formula; symmetry; functional; remark; result
Ti-W-Ir compound Ti3W5Ir2; P4/mmm, #123; r2SCAN; -; net spin moment 0.00 μ_B/atom
1T-VSe2; P-3m1; r²SCAN with spin-orbit coupling in second variation; -; μ_orb of the most magnetic atom (r2SCAN) -0.022 Bohr magnetons
Ge2Se3; R-3m, #166; rev-vdW-DF2; -; formation energy per atom -0.20 eV/atom
Y8MnFe4Sc2GaO24; I41, #80; r2SCAN; the magnetic order is undecided; net spin moment 0.10 μ_B/atom